{"compound": "gas-phase reaction [InH2I]2 → 2 InH2I", "method": "a collision-limit estimate on CCSD(T)//PBE0-D3(BJ)", "remark": "not checked against measurements", "log₁₀ of the upper-bound high-pressure-limit rate coefficient in s⁻¹ at 200 °C": 5.8, "log₁₀ of the upper-bound high-pressure-limit rate coefficient in s⁻¹ at 300 °C": 7.9, "log₁₀ of the upper-bound high-pressure-limit rate coefficient in s⁻¹ at 400 °C": 9.4}
{"compound": "gas-phase reaction MoCl5(OMe2) → MoCl5 + Me2O", "method": "a collision-limit estimate on PBE0-D3(BJ)", "remark": "not checked against measurements; at the collision or kT/h limit", "log₁₀ of the upper-bound high-pressure-limit rate coefficient in s⁻¹ at 400 °C": 13.1}
{"compound": "the gas-phase reaction Mo(CO)5 → Mo(CO)4 + CO", "method": "a collision-limit estimate on CCSD(T)//PBE0-D3(BJ)", "remark": "not checked against measurements", "log₁₀ of the upper-bound high-pressure-limit rate coefficient in s⁻¹ at 200 °C": 1.6, "log₁₀ of the upper-bound high-pressure-limit rate coefficient in s⁻¹ at 300 °C": 4.5, "log₁₀ of the upper-bound high-pressure-limit rate coefficient in s⁻¹ at 400 °C": 6.5}
{"compound": "the gas-phase reaction ReCp(CO)2(PF3) → ReCp(CO)(PF3) + CO", "method": "a collision-limit estimate on PBE0-D3(BJ)", "remark": "not checked against measurements", "log₁₀ of the upper-bound high-pressure-limit rate coefficient in s⁻¹ at 200 °C": -16.3, "log₁₀ of the upper-bound high-pressure-limit rate coefficient in s⁻¹ at 300 °C": -10.3, "log₁₀ of the upper-bound high-pressure-limit rate coefficient in s⁻¹ at 400 °C": -6.1}
{"compound": "gas-phase reaction TaCl5 → TaCl4 + Cl", "method": "a collision-limit estimate on CCSD(T)//PBE0-D3(BJ)", "remark": "not checked against measurements", "log₁₀ of the upper-bound high-pressure-limit rate coefficient in s⁻¹ at 200 °C": -20.7, "log₁₀ of the upper-bound high-pressure-limit rate coefficient in s⁻¹ at 300 °C": -14.1, "log₁₀ of the upper-bound high-pressure-limit rate coefficient in s⁻¹ at 400 °C": -9.4}
{"compound": "the gas-phase reaction SnCl4(NMe3) → SnCl4 + NMe3", "method": "a collision-limit estimate on PBE0-D3(BJ)", "remark": "not checked against measurements", "log₁₀ of the upper-bound high-pressure-limit rate coefficient in s⁻¹ at 200 °C": 10.6, "log₁₀ of the upper-bound high-pressure-limit rate coefficient in s⁻¹ at 300 °C": 12.0, "log₁₀ of the upper-bound high-pressure-limit rate coefficient in s⁻¹ at 400 °C": 12.9}
{"compound": "gas-phase reaction CH2F2 → CH2F + F", "method": "a collision-limit estimate on ωB97M(2)//PBE0-D3(BJ)", "remark": "not checked against measurements", "log₁₀ of the upper-bound high-pressure-limit rate coefficient in s⁻¹ at 200 °C": -37.2, "log₁₀ of the upper-bound high-pressure-limit rate coefficient in s⁻¹ at 300 °C": -27.6, "log₁₀ of the upper-bound high-pressure-limit rate coefficient in s⁻¹ at 400 °C": -20.9}
{"compound": "gas-phase reaction SiMe3(acac) → SiMe2(acac) + Me", "system": "acac: acetylacetonato", "method": "a collision-limit estimate on PBE0-D3(BJ)", "remark": "not checked against measurements", "log₁₀ of the upper-bound high-pressure-limit rate coefficient in s⁻¹ at 200 °C": -1.5, "log₁₀ of the upper-bound high-pressure-limit rate coefficient in s⁻¹ at 300 °C": 1.8, "log₁₀ of the upper-bound high-pressure-limit rate coefficient in s⁻¹ at 400 °C": 4.2}